Simulation summary

formula; symmetry; theory; remark; energy of formation [eV per atom]
MnVZr₂Ge₂; P4̄m2; r2SCAN; doubtful: it includes the strain energy of another functional's geometry; -0.7